Simulation summary

When Br substituting for Se (next to 4 Ca and 1 Sn) in Ca2SnSe4 (space group Pbam) (1 in 16) is calculated with HSE, the substitution energy is -0.38 eV.
In experiments on Mn3Ge (P63/mmc), a = 5.347 Å (D0_19, composition Mn3.4Ge). We ran GGA-PBEsol on Mn$_{3}$Ge (space group P6$_{3}$/mmc, #194) and found that its cell length a is 5.085 Å and its c-axis lattice parameter is 4.105 Å.
When the (101) surface of Ti2Ag (space group I4/mmm) (11.3 Å film) is calculated with DFT-LDA, the workfunction is 3.25 eV.
When a P-on-S substitution (PS) (site 3 of 5) in a sheet of Hf$_{2}$Zr$_{2}$S$_{5}$Te$_{3}$ (1 in 15) is calculated with HSE, the D(E) averaged from about 0.4 eV below to about 0.4 eV above E$_{F}$ is 0.072 states/eV per atom.
Experiment gives undoped Li2O (Fm-3m) a band gap of 8.0 eV (single crystal). When Cd substituting for Li in Li2O (space group Fm-3m) (3.85% Cd) is calculated with evGW@r2SCAN (remark: doubtful: the cells may differ in a second way, such as a distortion that only some of them made, so their differences needn't come from the stated change), the computed largest gap near E$_{F}$ is 3.059 eV and the computed energy gap between occupied and unoccupied states is 2.479 eV.
We ran SevenNet-0 (machine-learned potential) on the Cs$_{2}$IrFCl$_{5}$(100) surface (space group I4mm, #107) (7.1 Å film) and found that its surface formation energy is 0.08 J m-2.
When the (001) surface of PdGa (space group P213) (7.3 Å film) is calculated with r²SCAN, the surface formation energy is 1.17 J m-2.
We ran HISS on manganese disilicide (space group I4/mmm, #139) and found that its D(E) averaged from about 0.2 eV below to about 0.2 eV above E$_{F}$ is 0.126 states/eV per atom, its spin polarization ratio near the Fermi energy is 88.33 % and its maximum local spin moment is 1.420 Bohr magnetons.
We ran rVV10 on Mn$_{2}$CoS$_{5}$O (space group Cm, #8) and found that its D(E) averaged from about 0.4 eV below to about 0.4 eV above E$_{F}$ is 0.547 states/eV per atom, its spin polarization ratio near the Fermi energy is 29.46 %, its maximum local spin moment is 2.700 Bohr magnetons and its alloy formation enthalpy from the C2/m parent compounds Mn$_{2}$CoO$_{6}$ and Mn$_{2}$CoS$_{6}$ is 59.73 meV atom⁻¹.
We ran rev-vdW-DF2 on a (11$\bar{2}$0) slab of Pt$_{2}$Ag (about 12 Å thick ({110} on the underlying cubic axes)) and found that its D(E) averaged from about 0.2 eV below to about 0.2 eV above E$_{F}$ is 1.148 states/eV per atom.
When a neutral Zn vacancy (Vac$_\text{Zn}$) (site 2 of 2) in TiVZn$_{6}$ (space group P$\bar{6}$m2, #187) (24-atom cell) is calculated with GGA-PBEsol (remark: doubtful), the D(E) averaged from about 0.4 eV below to about 0.4 eV above E$_{F}$ is 0.618 states/eV per atom, the spin polarization ratio near the Fermi energy is 4.14 %, the total spin magnetic moment of the cell is 0.764 Bohr magnetons and the maximum local spin moment is 1.315 Bohr magnetons.
When arsenopyrite-type rhodium diphosphide (space group P2$_{1}$/c, #14) is calculated with GGA-PBEsol, the ΔH$_{f}$ is -0.76 eV per atom.
When an ultrathin sheet of SnZrO$_{3}$ (space group R$\bar{3}$, #148) (3 layers) is calculated with r2SCAN+rVV10, the conduction-band effective mass is 1.12 mₑ.
When a neutral Al antisite on the Ge site (AlGe) in Y$_{3}$Al$_{4}$Ge$_{2}$ (space group P31m, #157) (27-atom cell) is calculated with r2SCAN+D3(BJ)-ATM (remark: doubtful: the average over energy may be far from the value at the Fermi level itself, and can even change the other way), the D(E) averaged from about 0.4 eV below to about 0.4 eV above E$_{F}$ is 0.396 states/eV per atom.
When Ag2CdGeTe4 (space group I-4) is calculated with LAK (remark: doubtful), the computed largest gap near E$_{F}$ is 0.525 eV.
We ran GW (G0W0@r2SCAN) on strontium selenate (space group I4$_{1}$/a, #88) and found that its computed VBM–CBM gap is 7.03 eV.
When Te substituting for Se in Ti3NSe (space group Cmcm) (1 in 6) is calculated with r2SCAN+SOC (remark: doubtful: it includes the strain energy of another functional's geometry), the substitution energy is 1.61 eV.
We ran PBEsol+SOC on GdPdAl (space group P-62m) and found that its net magnetic moment μ is 2.37 Bohr magnetons per atom.
We ran MACE-MPA-0 (machine-learned potential) on Bi$_{4}$SnSiO$_{10}$ (space group Cm, #8) and found that its atomic volume is 15.7 Å3/atom.
We ran HSE on a Cd-on-Cu substitution (CdCu) (site 2 of 4) in Cu$_{3}$In$_{2}$GaSe$_{6}$ (space group C2, #5) (1 in 6) (remark: doubtful: it includes the strain energy of another functional's geometry) and found that its substitution energy is 0.78 eV.
We ran MACE-MPA-0 (machine-learned potential) on Sn$_{3}$PtTe$_{8}$ (space group P$\bar{3}$m1, #164) and found that its incompressibility is 41 GPa.
We ran GGA-PBEsol on a neutral Mg antisite on the Cu site (MgCu) (6-fold site) in MgCu$_{5}$ (space group F$\bar{4}$3m, #216) (48-atom cell, Cu-rich) and found that its E$_{form}$ is 0.42 eV.
When the (100) surface of SrMgAg5 (space group I-4m2) (10.8 Å film) is calculated with MS-B86bl, the workfunction is 3.69 eV.
When LaRhBN (space group P4/nmm, #129) is calculated with r²SCAN, the ΔH$_{f}$ is -1.25 eV per atom.